Calculated properties

According to transition-state theory on r2SCAN+rVV10, a single Ru adatom on the Cu(111) surface whose outermost layer is one-quarter Ir (remark: not checked against measurements; the added element's arrangement is assumed; the prefactor is assumed, and may be tenfold off) has a rate per path of exchange with a surface atom (25 °C) of 5.5e-08 s⁻¹, a rate per path of exchange with a surface atom (100 °C) of 0.00047 s⁻¹, a rate per path of exchange with a surface atom (250 °C) of 14 s⁻¹ and a rate per path of exchange with a surface atom (400 °C) of 4200 s⁻¹.